Computed values

r2SCAN+rVV10 run on pristine (0001) face of beta-Si3N4, band of the antisymmetric deformation of CH3 bonded to C (mixed with the antisymmetric deformation of CH3 bonded to N; scissor of CH2 bonded to C and N; 10 modes per cell) at the reacting site after the step Hf(NEtMe)4 → Hf(NEtMe)3* + NEtMe*, A_cell = 1.5 nm² (remark: not checked against measurements; the product may have lower forms) finished: per-cell infrared absorption intensity for light polarized normal to the surface = 25 km/mol
r2SCAN+rVV10//rev-vdW-DF2 run on cyclic surface species [C(CH2CH3)(SiI3)CHCHCHCH] on the Si termination of NiSi2(111) (remark: the same calculation in rev-vdW-DF2 missed its lab check on binding energies) finished: harmonic Gibbs free energy of adsorption at 10 Pa and 200 °C = 0.38 eV, harmonic Gibbs free energy of adsorption at 10 Pa and 300 °C = 0.71 eV, harmonic Gibbs free energy of adsorption at 10 Pa and 400 °C = 1.03 eV
r2SCAN on r2SCAN+rVV10 geometries run on SiO2(101) (α-cristobalite, single SiOH: 4.9 nm⁻²), Al atom (bonded to 3 N, and to O of the surface) of intact adsorbed Al(NMe2)3, θ = 0.61 nm⁻² (remark: at best metastable, as a reacted form is lower) finished: ground-state q_Bader(Al) = 2.42 e, Q_Bader of Al (final state, incl. core-hole charge) = 2.76 e, gain in QTAIM electron population of the adsorbate due to the core hole (exaggerates the charge transfer) = 0.15
r2SCAN+rVV10 run on uncovered (0001) face of ruthenium, Si atom (in C2H6NSi; bonded to N, and to 3 Ru of the surface) of reacted SiH3(NMe2) (split into C2H6NSi (on Ru) and 3 × H (on Ru)), θ = 0.99 nm⁻² (remark: other products may be lower) finished: length of the Si–N bond = 1.69 Å, shortest adsorbate–surface Si–Ru distance = 2.32 Å, longest adsorbate–surface Si–Ru bond = 2.36 Å, z coordinate relative to the highest non-hydrogen atom of the slab without adsorbate = 1.8 Å
r2SCAN run on polar orthorhombic (Pca21) Hf0.5Zr0.5O2 with N on 3.12% of the anion sites and compensating vacancies on 1.56% of the O sites, ε_biax = 0%, (001) film, one Hf16Zr16O61N2 SQS, monodomain, axes: 1 long, 3 along P (P = 0 in fluorite) (remark: not checked against measurements) finished: C44 = 86 GPa, C55 = 84 GPa, C66 = 119 GPa
RPBE run on aluminum cluster containing 5 atoms, supported on tantalum(110), unreacted with the surface (remark: the same calculation in r2SCAN+rVV10 missed its lab check) finished: energy of the heaped or upright form less the flat-lying form = 0.31 eV
r2SCAN-D4//ωB97X-D3(BJ) run on electron-impact ion-pair formation from gas-phase GaCl2(OCH2CF3) yielding GaCl2⁻ and rearranged OCH2CF3⁺ (remark: not checked against measurements) finished: 0 K thermochemical limit for the reaction = 8.57 eV
rev-vdW-DF2//r2SCAN+rVV10 run on fluorinated bixbyite In2O3(111), with 3.4 F per nm², reaction In* + 3 F* + Al(CH3)3(g) → In vacancy + InF2(CH3)(g) + AlF(CH3)2(g) at a top In atom (originally bonded to 3 O and 3 F), 1.78 nm² cell (remark: r2SCAN+rVV10 missed its lab check on which materials etch) finished: overall reaction energy, normalized per atom removed = 3.77 eV
r2SCAN+rVV10 run on a free-standing (101) film of 10 cation layers cut from rutile (P42/mnm) SnO2, bare (remark: the same calculation in HSE06 missed its lab check; the k-mesh can miss a band edge) finished: average bulk-referenced IP of the two surfaces = 7.79 eV
HSE06-D3//r2SCAN+rVV10 run on AlMe3 adsorbed on GaAs(110), with one OH on each top Ga and one H on each top As, coverage 0.74 per nm², reacted: split into AlC2H7O (with OH from the surface, unbound) and CH3 (on Ga), 1 Al-C bond opened (remark: not checked against measurements; counts from the monomer, though the vapour can be largely dimers; the surface is metastable, as it has a lower form; other products may be lower) finished: energy of reactive adsorption from the gas phase, negative for exothermic adsorption = -2.23 eV
r2SCAN with spin–orbit coupling run on Pt3 Ta1 (space group P21/m), r²SCAN geometry, a < b < c setting finished: mean Fermi velocity vF = 3.70 ×10⁵ m/s
LAK run on interstitial F in a stack of amorphous Al2O3 between W(110) electrodes with 6.2 more O per nm², at interface 1, 1.8 Å away from the last atomic plane of the electrode, 8.8×10¹³ cm⁻² (remark: one site in one model; only its sign was checked against measurements) finished: electron barrier shift (positive for an increase in effective work function) = 0.24 eV
r2SCAN run on low-density amorphous structure of InGaZnO4 at 5.53 grams per cubic centimetre, Zn atom (bonded to 4 O at 1.93 to 2.09 Å), undefected host, quenched structure no. 5 (remark: such values missed their lab check; a learned potential made the glass) finished: ⁶⁷Zn C_Q = 17.6 MHz, electric field gradient asymmetry parameter = 0.72
r2SCAN+rVV10 run on Si0.5Ge0.5(100)-(2×1) slab with every dimer atom bonded to a single H, etch step (*Si)2(*SiH)GeF + HF(g) → (*Si)(*SiH)GeF2 + *SiH (HF breaking the Ge-Si back bond), initial first coordination shell of one Ge: F at 1.76 Å and Si at 2.40, 2.41, 2.45 Å, in-plane cell area 1.22 nm² (remark: this method missed its lab check on barriers; one random arrangement of the alloy) finished: intrinsic barrier from the adsorbed state = 1.82 eV, transition-state energy relative to the separated reactants = 1.26 eV, activation energy of the reverse reaction = 1.41 eV
transition-state theory on rev-vdW-DF2//r2SCAN+rVV10 (no better than guessing on published processes) run on bare Mo(110) versus amorphous SiO2 with 4.1 OH per nm², initial uptake of MoO2Cl2 after the inhibitor butyl(dimethylamino)dimethylsilane (100 Pa; a layer with a one-molecule gap in each cell wherever it stays), precursor at 10 Pa (remark: this method missed its lab check on sticking probabilities; first steps on ideal surfaces, not a film's selectivity; one patch of a glass that a learned potential made; the slab has a lower form; this approach missed its lab check on selectivity; uptake on Mo(110) is rough; uptake on SiO2 may be too high) finished: log10[uptake rate on Mo(110) / uptake rate on SiO2] at 250 °C = 6.5, log10[uptake rate on Mo(110) / uptake rate on SiO2] at 400 °C = 6.1
r2SCAN+rVV10 run on ZrO2:Ta,N (P21/c monoclinic) with 6.25% cation-site Ta and 3.12% anion-site N, σ = 0, single SQS configuration, Zr30Ta2O62N2 (remark: not checked against measurements) finished: polycrystalline bulk modulus in the Hill approximation = 183 GPa, Hill average of the shear modulus, μH = 94 GPa
CCSD(T)//ωB97X-D3(BJ) run on dissociation of gaseous V(OH)3 into V(OH)2 and OH (remark: not checked against measurements) finished: ΔE_diss(0 K) = 3.99 eV
harmonic transition-state theory on rev-vdW-DF2 run on CH3OH(a) → CH2OH(a) + H(a) on the Pt(111) facet (remark: this method missed its lab check on barriers) finished: 200 °C forward rate constant, log10(k/s⁻¹) = 7.4, 300 °C forward rate constant, log10(k/s⁻¹) = 8.4, 400 °C forward rate constant, log10(k/s⁻¹) = 9.0, log10(k_rev/s⁻¹) at 300 °C, per site at unit coverages = 5.2, base-10 logarithm of the reactive sticking coefficient at 300 °C = -3.0
CCSD(T)//ωB97X-D3(BJ) run on the gas-phase dissociative electron attachment e⁻ + FeF(CO) → FeF⁻ + CO (remark: not checked against measurements) finished: 0 K thermochemical limit for the reaction = -0.22 eV
HSE06 run on Ag1 Li1 (space group I41/amd), r2SCAN lattice parameters and atomic positions (remark: the lattice has imaginary phonons at 295 K in one or more functionals) finished: mean Fermi velocity vF = 11.3 ×10⁵ m/s
CCSD(T)//ωB97X-D3(BJ) run on reaction MoHF(g) + e⁻ → MoH⁺(g) + F⁻(g) + e⁻ (remark: not checked against measurements) finished: 0 K thermochemical limit for the reaction = 9.31 eV
r2SCAN-D4//PBE0-D3(BJ) run on gas-phase reaction NiI2 → NiI + I (remark: not checked against measurements; spin-orbit coupling is treated only roughly) finished: ΔH_rxn at 298 K = 284.7 kJ/mol
r2SCAN+rVV10 run on oxygen-doped wurtzite Al0.75Sc0.25N (6.25% of the anion sites) with 2.08% compensating cation vacancies, (0001) film, +1% epitaxial strain, one Al35Sc12N45O3 SQS supercell, single-domain state (remark: not checked against measurements) finished: C11 = 307 GPa, C12 = 136 GPa, C13 = 119 GPa, C33 = 227 GPa, C44 = 106 GPa
r2SCAN run on amorphous Ga-Zn oxide (Ga:Zn = 1:2), O atom (neighbours Ga at 1.85 Å (which has 3 O), Ga at 1.85 Å (4 O), Zn at 2.02 Å (4 O); 5.17 Å from the defect) at an O vacancy holding one H (charge 0; as H on metal; the missing O was bonded to 2 Ga and 2 Zn; nearest metals Ga at 1.8 Å, Zn at 2.6 Å, Zn at 2.8 Å, Zn at 3.3 Å and Ga at 3.4 Å) (remark: not checked against measurements; a learned potential made the glass; this form is never the stable one in HSE06) finished: isotropic ¹⁷O hyperfine constant a_iso = -32.8 MHz, smallest-magnitude principal value of the ¹⁷O hyperfine tensor = -20.9 MHz, ¹⁷O HFC tensor principal value of intermediate magnitude = -21.2 MHz, largest-magnitude principal value of the ¹⁷O hyperfine tensor = -56.4 MHz
transition-state theory on r2SCAN+rVV10 run on clean (110) facet of W, tricarbonyl(cycloheptatriene)molybdenum adsorbed on a full inhibitor layer of acetylacetone (enol) (bound by Hacac → C5H7O2* + ½ H2; 2.7 per nm²), less one molecule per cell,, slab cell with a surface area of 1.48 nm² (remark: not checked against measurements; with estimated vibrations) finished: Arrhenius Ea for molecular desorption at 250 °C = 4.39 eV, lg(A/s⁻¹) for desorption of the undissociated molecule, T = 250 °C = 21.6, lg(k_des/s⁻¹), molecular desorption, T = 150 °C = -30.7, lg(k_des/s⁻¹), molecular desorption, T = 250 °C = -20.7, lg(k_des/s⁻¹), molecular desorption, T = 350 °C = -13.9
harmonic transition-state theory on RPBE//rev-vdW-DF2 run on HN(CH3)2(a) → N(CH3)2(a) + H(a) on the Mo(110) facet finished: 200 °C forward rate constant, log10(k/s⁻¹) = 3.6, 300 °C forward rate constant, log10(k/s⁻¹) = 5.2, 400 °C forward rate constant, log10(k/s⁻¹) = 6.3, log10(k_rev/s⁻¹) at 300 °C, per site at unit coverages = -0.1, base-10 logarithm of the reactive sticking coefficient at 300 °C = -8.1
r2SCAN run on monoclinic zirconia (space group P21/c), H_{i}-O_{i}, charge +1, at a 3-fold site of O, C1 symmetry, atom: the defect's O, with 1 O and 2 Zr as neighbours finished: on-site IFC along the stiffest principal axis (rest of the lattice fixed) = 25.9 eV/Å², intermediate principal value of the onsite force-constant tensor Φii (all other atoms clamped) = 10.6 eV/Å², self-force constant along the softest principal axis with the rest of the lattice frozen = 3.31 eV/Å²
ωB97M-V//ωB97X-D3(BJ) run on the gas-phase dissociative ionization e⁻ + SbH2(NMe2) → SbH2⁺ + NMe2 + 2 e⁻ (remark: not checked against measurements) finished: 0 K thermochemical limit for the reaction = 10.64 eV
harmonic transition-state theory on r2SCAN+rVV10//rev-vdW-DF2 run on elementary step Mo(NH2)F2* → Mo(NH)F2* + H* on β-Mo2N(001) (Mo/N termination) (remark: the same calculation in rev-vdW-DF2 missed its lab check on barriers) finished: 200 °C forward rate constant, log10(k/s⁻¹) = 1.8, 300 °C forward rate constant, log10(k/s⁻¹) = 3.8, 400 °C forward rate constant, log10(k/s⁻¹) = 5.2, log10(k_rev/s⁻¹) at 300 °C, per site at unit coverages = 1.6
RPBE//rev-vdW-DF2 run on Al(C2H5)3* dissociation to Al(C2H5)2* and C2H5* on the Al-terminated RuAl(100) surface at a precoverage of 15.8 O nm⁻², lateral cell area: 1.07 nm² (remark: the surface itself rearranges; may include a further rebuilding of the surface) finished: Ea,app (from the gas-phase reactant) = -0.66 eV
B2GP-PLYP-D3(BJ)//ωB97X-D3(BJ) run on the gas-phase dissociative ionization e⁻ + GeH3(NiPr2) → GeH3 + NiPr2⁺ (rearranged) + 2 e⁻ (remark: not checked against measurements) finished: 0 K thermochemical limit for the reaction = 8.05 eV
r2SCAN+rVV10 with HSE06 band edges run on 2H-MoSe2 (space group P63/mmc), interstitial Ru, in the growth that favours it most, with chemical potentials relative to the elements of -0.09 eV for Ru (remark: a lower state may be missing; not checked against measurements) finished: ΔEf(q = +2) with the Fermi energy at the VBM = 2.53 eV, ΔEf(q = +1) with the Fermi energy at the VBM = 2.96 eV, ΔEf(q = 0) with the Fermi energy at the VBM = 3.45 eV, ΔEf(q = -1) with the Fermi energy at the VBM = 4.28 eV, ΔEf(q = -2) with the Fermi energy at the VBM = 5.40 eV, formation energy (EF = Eg/2) = 3.45 eV